Calculated properties

non-plasma ALD of iridium on (100)-oriented iridium with N2H4 dosed after each (MeCp)Ir(CHD) pulse, doses: 10 Pa for 2 s then 100 Pa for 10 s, with 5 s purges, chd: 1,3-cyclohexadiene / a mean-field microkinetic model on RPBE//rev-vdW-DF2 (worse than guessing on published processes) (remark: this model missed its lab check; the precursor already loosens a ligand as it lands; the model has no sink for the precursor's carbon, so any that stays limits growth; no growth of Ir; that may be false, as this functional puts deposition too far uphill) / net Ir growth per cycle (100 °C) 0.00 atoms/nm² / net Ir growth per cycle (200 °C) 0.00 atoms/nm²